Simulation summary

Ba2ZnPAs in P21/m was studied in PBEsol, where its energy of formation equals -0.88 eV per atom.

CaPb2SnTeS3 in Pm was studied in PBEsol, where its energy of formation equals -0.83 eV per atom.

Within PET-OMat-S (machine-learned potential), orthorhombic Pd₈InSn₂ in Immm is found to have an energy of formation of -0.48 eV per atom.

Within MACE-MPA-0 (machine-learned potential), trigonal PtCu₂Al₂ in P3m1 is found to have an energy of formation of -0.48 eV per atom.

tetragonal Y₂Sc₄Sn₃O₂ in I4/mmm was studied in vdW-DF2 (remark: doubtful: it includes the strain energy of another functional's geometry), where its energy of formation equals -1.57 eV per atom.

Within GAM, monoclinic Ag₇In₂Sn in Cm is found to have an energy of formation of -0.05 eV per atom.

monoclinic Ta₁₀Nb in C2/m was studied in HSE06 (remark: doubtful: it includes the strain energy of another functional's geometry), where its energy of formation equals 0.00 eV per atom.

Within SOGGA, orthorhombic YbNiGa in Pnma (remark: doubtful: it includes the strain energy of another functional's geometry) is found to have an energy of formation of -0.57 eV per atom.

Within TM, monoclinic NaLiMgZrSe₄ in P2/m is found to have an energy of formation of -1.34 eV per atom.

orthorhombic TiNb₃Mo₄ in Pmmm was studied in HSE06, where its energy of formation equals -0.09 eV per atom.

tetragonal SrRhCoAs₂ in I-4m2 was studied in r2SCAN (remark: doubtful: it includes the strain energy of another functional's geometry), where its energy of formation equals -0.72 eV per atom.

Within PET-OMat-S (machine-learned potential), rhombohedral CoCuSn₆ in R-3 is found to have an energy of formation of 0.06 eV per atom.